Calculated properties

Within r2SCAN, Cl on O's site in monoclinic ZrO2 (P21/c) (charge -1, on the O site with 3 Zr at 2.05 to 2.16 Å) is found to have a net Bader charge of one zirconium atom located 2.4 Å from the center of the defect, for the lower-valued of 2 kinds of site there of 2.31 e, a Bader charge of one Zr atom 2.4 Å from the defect center (higher value of the 2 types at that distance) of 2.59 e, a Bader charge of one Zr atom 2.6 Å from the defect center of 2.60 e, a Bader charge of one O atom 2.6 Å from the defect center of -1.30 e, a net Bader charge of one oxygen atom located 2.7 Å from the center of the defect, for the lower-valued of 2 kinds of site there of -1.36 e and a Bader charge of one O atom 2.7 Å from the defect center (higher value of the 2 types at that distance) of -1.30 e.

C on O's site next to N on O's site in HfZrO4 (Pc) (polar orthorhombic phase, Hf and Zr in alternate (001) planes, charge -1, on the O site with 2 Hf at 2.12 to 2.24 Å and 2 Zr at 2.15 to 2.26 Å and the O site with 2 Zr at 2.04 to 2.16 Å and 1 Hf at 2.13 Å) was studied in r2SCAN, where its Bader charge of one Zr atom 2.9 Å from the defect center equals 2.54 e, its Bader charge of one O atom 3.1 Å from the defect center equals -1.34 e, its Bader charge of one Hf atom 3.2 Å from the defect center equals 2.63 e, its q<sub>Bader</sub>(O) averaged over 2 atoms 3.3 Å from the defect center equals -1.33 e, its Bader charge of one O atom 3.5 Å from the defect center equals -1.34 e and its Bader charge of one Hf atom 3.6 Å from the defect center equals 2.62 e.

Within r2SCAN on r2SCAN+rVV10 geometries, a Zr atom (in C6H18N3Zr; bonded to 3 N, and to 2 O of the surface) of the adsorbed product of the step O-H* + Zr(NMe2)4 → O-Zr(NMe2)3* + HNMe2 on (101)-oriented α-cristobalite SiO<sub>2</sub> with a single-silanol surface concentration of 4.9 × 10¹⁴ cm⁻² (0.61 nm⁻² coverage) (remark: the product may have lower forms) is found to have a ground-state Bader charge of Zr of 2.44 e, a net Bader charge of the core-ionized zirconium atom, core-hole charge included of 2.39 e and a core-hole-induced increase in the adsorbate's Bader electron count (overestimates CT) of 0.22.